First-principles data

[LDA] MgHgTe2 (space group Pmn21, #31): calculated band gap = 0.39 eV
[HSE06] TiCoAl (space group I4mm, #107), uniaxially strained by -1.5% along [001]: calculated band gap = 0.00 eV